First-principles data

silicon-rich hydrogenated amorphous silicon nitride (SiN:H) with 13% H (modelled as Si52N56H16), reaction Si-N + H2O → Si-OH + H-N of one molecule with one Si-N bond, at one 1.81 Å bond picked for a low product, with the attacked Si bonded to 1 H, 2 N and 1 Si, and the leaving N to 3 Si at angles of 107° and 133° to the bond by r2SCAN+rVV10 (remark: the glass is a bond-switching model; includes a lasting rearrangement of the glass) -> ZPE(pre-reaction complex) − ZPE(free molecule) − ZPE(empty glass) 0.06 eV, transition-state ΔZPE with respect to the free molecule and the bare glass -0.01 eV, ZPE correction to ΔE_rxn (relative to the separated gas molecule and glass) 0.10 eV
a-C:H with a hydrogen content of 36 at.% (simulation cell C96H54), reaction C=C + HF → C(F)-CH of one molecule with one C=C bond, at one 1.34 Å bond picked as typical, with the attacked C bonded to 3 C, and the double bond's other C to 1 H and 2 C at angles of 118° and 118° to the bond by r2SCAN+rVV10 (remark: the glass is a bond-switching model) -> ZPE(pre-reaction complex) − ZPE(free molecule) − ZPE(empty glass) 0.06 eV, transition-state ΔZPE with respect to the free molecule and the bare glass -0.03 eV, ZPE correction to ΔE_rxn (relative to the separated gas molecule and glass) 0.16 eV